DFT results

compound, system, functional, remark, ground-state q_Bader(Hf) [e], "Bader charge on Hf in the core-hole state, including the charge of the hole [e]"
amorphous HfO₂ with 6.7 F atoms/nm², "surface Hf atom (bonded to 5 O and F, and to F of the adsorbate; 3.1 Å below the adsorbate-free surface's top heavy atom) beside intact adsorbed BF3, surface concentration Γ = 0.84 nm⁻²", r²SCAN on r²SCAN+rVV10 geometries, "one small patch, and a learned potential made the glass; the surface is metastable, as it has a lower form", 2.69, 2.83